crystal; symmetry; system; method; remark; result
15R-SiC; R3m, no. 160; Ir-for-Si substitution (Ir_Si) (site 2 of 5), 1 in 20; OFR2; doubtful: it includes the strain energy of another functional's geometry; substitutional energy 4.39 eV
Hf2Mn3Ga; P63/mmc; (10-10) surface, 8.5 Å film; HSEsol; -; total magnetic moment per atom 1.69 μ_B/atom
La2YSb2; P4/mbm, no. 127; (101) face, 7.7 Å film; HSE06 hybrid DFT; doubtful: it includes the strain energy of another functional's geometry; surface energy γ 1.17 J/m2
AuCu3Al2; I41/amd, no. 141; (001) face, 17.2 Å film; r2SCAN meta-GGA; -; "⟨dNN⟩ 2.613 Å; height difference between the highest and lowest nuclei in the film 15.39 Å; minimum distance between any two atoms 2.520 Å"
Nb2Pd; Fmmm, no. 69; W-for-Nb substitution (W_Nb), 1 in 18; GGA-PBEsol; -; density of states within about 0.4 eV of the Fermi energy 0.709 states/eV per atom
Sc3Rh2Al; P4/mmm; (110) surface, 9.1 Å film; HISS+SOC; doubtful; density of states within about 0.2 eV of the Fermi energy 0.517 states/eV per atom
Ta5Cr; Cmmm, no. 65; -; HSE06 hybrid DFT; -; density of states within about 0.2 eV of the Fermi energy 0.923 states/eV per atom
Ta2VRu5; Pbam, no. 55; (100) face, 5.3 Å film; GGA-PBEsol; -; surface energy γ 3.19 J/m2
Sb5Se5S2; C2/m; (100) surface, 13.1 Å film; BEEF-vdW; -; calculated energy band gap 0.00 eV
YAgSi; Pnma; -; GGA-PBEsol; -; average volume per atom 19.3 A^3/atom
MgScSe2; R3m, no. 160; Cl-for-Se substitution (Cl_Se) (site 1 of 2), 1 in 14; BEEF-vdW; -; density of states within about 0.4 eV of the Fermi energy 0.524 states/eV per atom
Ca2IrRh3; R-3m, no. 166; neutral missing Rh atom (v_Rh), 24-atom cell, from the pure elements; GGA-PBEsol; -; defect formation enthalpy ΔHf 1.54 eV